Simulation summary

| Compound | Symmetry | System | Functional | Remark | Result |
|---|---|---|---|---|---|
| KNaTiO3 | C2/c, monoclinic | neutral sodium vacancy (V_{Na}), 36-atom cell | PBEsol | - | net μ_spin per cell 1 Bohr magnetons; highest spin magnetic moment among all atomic sites 0.123 Bohr magnetons |
| CuIn2S4 | Fd-3m, cubic | - | LDA | doubtful | DOS within ~0.4 eV of E_F 0.510 states/eV per atom |
| GeSnO4 | Cmmm, orthorhombic | (100) face, 13.1 Å film | revPBE+D3 | - | ionization energy 7.82 eV |
| Pb5CdTe6 | P-1, triclinic | neutral tellurium vacancy (V_{Te}) (next to 6 Pb), 24-atom cell | HSE06 | - | calculated widest band gap in the vicinity of the Fermi level 0.671 eV; calculated ε(lowest unoccupied) − ε(highest occupied) 0.237 eV |